First-principles data

compound & symmetry & system & method & remark & result & measured \\
\hline
fluorite-type NbH2 & Fm-3m & +2.4% uniaxial strain along [001] & PBEsol & without LO-TO splitting & ω$_{max}$(Γ) 1286 1/cm & - \\
CaPbTe2 & P4/mmm & - & WC & doubtful: it includes the strain energy of another functional's geometry & energy of mixing ΔE$_{mix}$ (reference states: CaTe and PbTe, both in space group Fm$\bar{3}$m) 16.65 meV atom⁻¹ & - \\
lanthanum scandate & #187 & - & PBEsol & - & static dielectric constant ε$_{0}$ 16.6 & LaScO3 (Pnma): static permittivity 30 (298 K) \\
ZrWN & #129 & - & LDA & - & N(E) within ~0.2 eV of E$_{F}$ 0.874 states/eV per atom & - \\